DFT results

We ran r²SCAN on neutral oxygen at an interstitial site (O_i) in In4Te3 (tetraindium tritelluride) [R-3m] (28-atom cell, In-rich) (remark: doubtful) and found that its formation energy is -2.1 eV.
When a substitutional tin impurity at the indium site (Sn_In) in Al2GaIn2Sb5 [Cm] (1 in 6) is calculated with LDA (remark: doubtful: it includes the strain energy of another functional's geometry), the energy of substitution is 0.9 eV.
When a (11-20) slab of Cu4NaSb2 [R-3m] (4.3 Å film) is calculated with PBE, the calculated VBM–CBM gap is 0.0 eV.
When Sc3In2N5 [C2/m] is calculated with PBEsol, the K0 is 198 GPa.